{"formula": "Sn3Pt2S10", "sg": "C2/m", "case": "sheet, 2 layers", "xc": "r2SCAN+D3(BJ)", "electron affinity χ [eV]": 4.84}
{"formula": "beta-Mn-type Al2Mo3C", "case": "(001) face, 3.4 Å thick layer", "xc": "r2SCAN+SOC", "DOS within ~0.2 eV of E_F [states/eV per atom]": 0.758}
{"formula": "tetragonal NiPtFe2", "sg": "I4/mmm, tetragonal", "case": "(100) face, 7.3 Å thick layer", "xc": "r²SCAN", "surface formation energy [J/m²]": 2.42}
{"formula": "Po", "sg": "R-3m", "case": "(10-10) surface, 8.2 Å film", "xc": "r²SCAN", "electron affinity χ [eV]": 4.27}